Compound, Space group, Functional, Result
BaCu2SiTe3Se, Cm, DFT (LDA), hole effective mass (harmonic mean over directions) 0.458 m_0
ordered Hf2Ni2Al0.5Ga0.5Sb, "I-4, No. 82", HISS, hole effective mass (harmonic mean over directions) 0.481 m_0; Hill-averaged shear modulus GH 93.84 GPa; VRH-averaged elastic modulus E 232.3 GPa; highest Γ-point phonon frequency of the simulation cell 336.7 1/cm; Poisson's ratio νH in the Hill approximation 0.238; longitudinal wave velocity of the polycrystalline aggregate 5.185 km/s